First-principles data

YScAl2O6 in R32 by r2SCAN meta-GGA (remark: doubtful: the cell and its end members may not have kept one structure) -> energy relative to the composition-weighted average of YAlO3 and ScAlO3 in their R-3c forms 15.20 meV atom⁻¹